{"formula": "Ta3SiGe4", "sg": "P-43m", "xc": "DFT-PBE", "mean density of states in a window of roughly ±0.4 eV centred on EF [states/eV per atom]": 0.736, "frequency of the highest optical mode at Γ in the computed cell [1/cm]": 288.7}